Calculated properties

| Compound | Case | Theory | Remark | Result |
|---|---|---|---|---|
| a-InGaZnO (In:Ga:Zn = 2:1:2) | O atom (bonded to 3 Zn at 1.90 to 1.92 Å), quenched, defect-free, sample ID 2 | HSE06 on r2SCAN geometries | such values missed their lab check; a learned potential made the glass | quadrupole coupling C_Q of ¹⁷O 3.34 MHz |
| amorphous InGaZnO₄ quenched at 3 K/ps | O atom (bonded to 2 In, 1 Ga and 1 Zn; to 2 In and 1 Ga without the defect; 3.35 Å from the defect) at interstitial H (charge +1; as a hydroxyl; nearest metals Zn at 2.4 Å, Zn at 2.5 Å, In at 2.7 Å, Ga at 2.7 Å and Zn at 2.8 Å) | DFT-r2SCAN | such values missed their lab check; a learned potential made the glass; includes a lasting rearrangement of the glass | quadrupole coupling C_Q of ¹⁷O -2.74 MHz; field-gradient asymmetry η 0.54 |
| a-InGaZnO (In:Ga:Zn = 3:1:1) | O atom (bonded to 2 In, 1 Ga and 1 Zn at 1.86 to 2.24 Å), quenched, defect-free, sample ID 2 | LAK on r2SCAN geometries | such values missed their lab check; a learned potential made the glass | quadrupole coupling C_Q of ¹⁷O -2.23 MHz |
| a-InGaZnO (In:Ga:Zn = 5:1:6) | O atom (bonded to 3 In at 2.14 to 2.21 Å), quenched, defect-free, sample ID 2 | DFT-r2SCAN | such values missed their lab check; a learned potential made the glass | quadrupole coupling C_Q of ¹⁷O -1.18 MHz; field-gradient asymmetry η 0.70 |